Simulation summary

Formula	Symmetry	Case	Functional	Remark	Result
Sr2HfMnO6	P4/mmm, No. 123	biaxial ε∥ = -1.2%, (001) plane	PBEsol	not the ground state	volume per atom 12.2 Å³/atom
Zr3Ti3In2C2	Pmmm, No. 47	-	SevenNet-l3i5 (machine-learned potential)	-	lowest zone-centre optic mode frequency (negative when imaginary) 73.20 cm⁻¹